NaTe (P63/mmc) was studied in PET-MAD-S 1.6 (machine-learned potential), where its formation energy equals -0.84 eV per atom. Experimentally, NaTe (phase not stated) has a formation enthalpy of -173.3 kJ/mol. Within WC, In5P4Sb (#82) (remark: doubtful: it includes the strain energy of another functional's geometry) is found to have a formation energy of -0.16 eV per atom. Zr2RuSi2 (#71) was studied in r²SCAN, where its formation energy equals -0.96 eV per atom. Within LDA, YZrO2 (#123) is found to have a formation energy of -3.01 eV per atom. GaAl4N5 (I-4) was studied in r²SCAN+D3(BJ) (remark: doubtful: it includes the strain energy of another functional's geometry), where its formation energy equals -1.46 eV per atom. Within r²SCAN, Lu4Au3Li (#123) is found to have a formation energy of -0.68 eV per atom. Within r²SCAN, Ga2SiO5 (#58) is found to have a formation energy of -2.42 eV per atom. NbTi2MoB4 (Amm2) was studied in r²SCAN+D3(BJ), where its formation energy equals -0.90 eV per atom. RhPt5 (#12) was studied in optB88-vdW, where its formation energy equals 0.00 eV per atom. Ba2Ir2Zn (#71) was studied in GGA-PBEsol, where its formation energy equals -0.17 eV per atom. RbYIn2I6 (#146) was studied in GGA-PBEsol, where its formation energy equals -1.20 eV per atom. Sc2Pb (P63/mmc) was studied in GGA-PBEsol, where its formation energy equals -0.42 eV per atom. Ta2WSnTe8 (#156) was studied in rVV10, where its formation energy equals -0.07 eV per atom. TaWN2 (Pmn21) was studied in LAK (remark: doubtful: it includes the strain energy of another functional's geometry), where its formation energy equals -0.43 eV per atom. VRuAgZn (#216) was studied in HSE, where its formation energy equals 0.00 eV per atom. Within LDA, SrCdO2 (#166) is found to have a formation energy of -2.16 eV per atom. Hf2Mn2Al3 (#191) was studied in GGA-PBEsol (remark: not the ground state), where its formation energy equals -0.10 eV per atom. Within HSE, NaBZrO4 (I-4) is found to have a formation energy of -2.72 eV per atom. Within optB88-vdW, SrYAl4 (#119) is found to have a formation energy of -0.40 eV per atom. YPb2SbO6 (C2/m) was studied in GGA-PBEsol, where its formation energy equals -1.92 eV per atom. Within SCAN, Sc4PS4 (#87) is found to have a formation energy of -2.04 eV per atom. Hg5S4Se (#139) was studied in BEEF-vdW, where its formation energy equals 0.09 eV per atom. Within HSE, V4C (#141) is found to have a formation energy of -0.35 eV per atom. Within LDA, Ba2SrCu3O6 (#12) (remark: doubtful: it includes the strain energy of another functional's geometry) is found to have a formation energy of -1.97 eV per atom. Within r²SCAN, NiCu3Mg2 (P-3m1) is found to have a formation energy of 0.19 eV per atom. Ti3Pt3Ge2Si (P3m1) was studied in SCAN+rVV10, where its formation energy equals -1.20 eV per atom. YNbO4 (#13) was studied in r²SCAN, where its formation energy equals -3.47 eV per atom. Within PET-OMAD-S (machine-learned potential), ZrInAl2 (#123) is found to have a formation energy of -0.37 eV per atom. LiFeSn2O6 (R3) was studied in HSE (remark: not the ground state), where its formation energy equals -1.71 eV per atom. Within MACE-MPA-0 (machine-learned potential), ZrAgCu (#187) is found to have a formation energy of -0.09 eV per atom. Within HSE, Zr2SbS (R3m) is found to have a formation energy of -1.23 eV per atom. Within revTPSS, SnHgS2 (P-3m1) (remark: doubtful: it includes the strain energy of another functional's geometry) is found to have a formation energy of -0.28 eV per atom.